First-principles data

Sn₂Ni₂NbSc (#160) / r2SCAN meta-GGA / ω_max: 281 1/cm / maximum longitudinal phonon frequency at the Gamma point: 280 1/cm / average phonon frequency: 186 1/cm / Debye temperature Θ_D based on the mean phonon frequency ⟨ω⟩: 357 K / largest gap in the vibrational density of states (VDOS): 0 1/cm / zero-point energy correction: 34.6 meV atom⁻¹
Ba₃Sb₂O (#55) / r2SCAN+rVV10 / ω_max: 347 1/cm / average phonon frequency: 118 1/cm / Debye temperature Θ_D based on the mean phonon frequency ⟨ω⟩: 226 K / largest gap in the vibrational density of states (VDOS): 42 1/cm / zero-point energy correction: 21.9 meV atom⁻¹ / c_V(298 K): 0.215 J/(g K)
W2O3(PO4)2 (Pnma) / r2SCAN meta-GGA / ω_max: 1254 1/cm / average phonon frequency: 491 1/cm / Debye temperature Θ_D based on the mean phonon frequency ⟨ω⟩: 942 K / largest gap in the vibrational density of states (VDOS): 102 1/cm / zero-point energy correction: 91.4 meV atom⁻¹ / c_V(298 K): 0.403 J/(g K)
PuB₂H₈ (#166) / r2SCAN meta-GGA (remark: may be too low, without LO-TO splitting) / ω_max: 2579 1/cm
ordered Hg₀.₅Zn₀.₅Te (#31) / r2SCAN+rVV10 / ω_max: 191 1/cm / maximum longitudinal phonon frequency at the Gamma point: 191 1/cm / average phonon frequency: 105 1/cm / Debye temperature Θ_D based on the mean phonon frequency ⟨ω⟩: 201 K / largest gap in the vibrational density of states (VDOS): 6 1/cm / zero-point energy correction: 19.5 meV atom⁻¹
NaC₂O₃N₂H₃ (#11) / r2SCAN meta-GGA / ω_max: 3260 1/cm / maximum longitudinal phonon frequency at the Gamma point: 3260 1/cm / average phonon frequency: 898 1/cm / Debye temperature Θ_D based on the mean phonon frequency ⟨ω⟩: 1722 K / largest gap in the vibrational density of states (VDOS): 1487 1/cm / zero-point energy correction: 167.0 meV atom⁻¹
CaZnOS (calcium zinc oxysulfide) (#36) / r2SCAN meta-GGA / ω_max: 613 1/cm / maximum longitudinal phonon frequency at the Gamma point: 613 1/cm / average phonon frequency: 254 1/cm / Debye temperature Θ_D based on the mean phonon frequency ⟨ω⟩: 487 K / largest gap in the vibrational density of states (VDOS): 68 1/cm / zero-point energy correction: 47.2 meV atom⁻¹
TiPtSr₂O₆ (#14) / r2SCAN meta-GGA / ω_max: 808 1/cm / average phonon frequency: 325 1/cm / Debye temperature Θ_D based on the mean phonon frequency ⟨ω⟩: 623 K / largest gap in the vibrational density of states (VDOS): 101 1/cm / zero-point energy correction: 60.4 meV atom⁻¹ / c_V(298 K): 0.386 J/(g K)
TiMgAg₂S₄ (#82) / r2SCAN meta-GGA / ω_max: 450 1/cm / maximum longitudinal phonon frequency at the Gamma point: 450 1/cm / average phonon frequency: 199 1/cm / Debye temperature Θ_D based on the mean phonon frequency ⟨ω⟩: 383 K / largest gap in the vibrational density of states (VDOS): 38 1/cm / zero-point energy correction: 37.1 meV atom⁻¹
ScCoSr₂PO₃ (#129) / r2SCAN meta-GGA / ω_max: 762 1/cm / average phonon frequency: 272 1/cm / Debye temperature Θ_D based on the mean phonon frequency ⟨ω⟩: 521 K / largest gap in the vibrational density of states (VDOS): 62 1/cm / zero-point energy correction: 50.5 meV atom⁻¹ / c_V(298 K): 0.471 J/(g K)
M'-lutetium tantalate / r2SCAN meta-GGA / ω_max: 834 1/cm / maximum longitudinal phonon frequency at the Gamma point: 830 1/cm / average phonon frequency: 361 1/cm / Debye temperature Θ_D based on the mean phonon frequency ⟨ω⟩: 693 K / largest gap in the vibrational density of states (VDOS): 0 1/cm / zero-point energy correction: 67.2 meV atom⁻¹
V₄GaLiO₈ (#82) / r2SCAN+U / ω_max: 704 1/cm / average phonon frequency: 400 1/cm / Debye temperature Θ_D based on the mean phonon frequency ⟨ω⟩: 767 K / largest gap in the vibrational density of states (VDOS): 19 1/cm / zero-point energy correction: 74.4 meV atom⁻¹ / c_V(298 K): 0.622 J/(g K)
Co₄B₆O₁₃ (#217) / r2SCAN+U / ω_max: 1175 1/cm / maximum longitudinal phonon frequency at the Gamma point: 1153 1/cm / average phonon frequency: 591 1/cm / Debye temperature Θ_D based on the mean phonon frequency ⟨ω⟩: 1134 K / largest gap in the vibrational density of states (VDOS): 0 1/cm / zero-point energy correction: 110.0 meV atom⁻¹
Ba₄TeSeS₂ (#10) / r2SCAN+rVV10 / ω_max: 231 1/cm / maximum longitudinal phonon frequency at the Gamma point: 231 1/cm / average phonon frequency: 109 1/cm / Debye temperature Θ_D based on the mean phonon frequency ⟨ω⟩: 210 K / largest gap in the vibrational density of states (VDOS): 0 1/cm / zero-point energy correction: 20.4 meV atom⁻¹
BaMnSe₂O₈ (#148) / r2SCAN+U / ω_max: 909 1/cm / maximum longitudinal phonon frequency at the Gamma point: 904 1/cm / average phonon frequency: 368 1/cm / Debye temperature Θ_D based on the mean phonon frequency ⟨ω⟩: 706 K / largest gap in the vibrational density of states (VDOS): 366 1/cm / zero-point energy correction: 68.5 meV atom⁻¹
PdPrKO₃ (#12) / r2SCAN meta-GGA / ω_max: 711 1/cm / maximum longitudinal phonon frequency at the Gamma point: 711 1/cm / average phonon frequency: 266 1/cm / Debye temperature Θ_D based on the mean phonon frequency ⟨ω⟩: 510 K / largest gap in the vibrational density of states (VDOS): 41 1/cm / zero-point energy correction: 49.4 meV atom⁻¹